1. gaseous C6H5I, name: iodobenzene: binary-encounter-Bethe (BEB) theory on Hartree-Fock orbitals with an ωB97M-V threshold (remark: not checked against measurements) electron-impact ionization rate constant (Maxwellian EEDF, T$_e$ = 2 eV) 7.5e-16 m³/s, electron-impact ionization rate constant (Maxwellian EEDF, T$_e$ = 3 eV) 5.2e-15 m³/s, electron-impact ionization rate constant (Maxwellian EEDF, T$_e$ = 5 eV) 2.9e-14 m³/s, electron-impact ionization rate constant (Maxwellian EEDF, T$_e$ = 10 eV) 1.3e-13 m³/s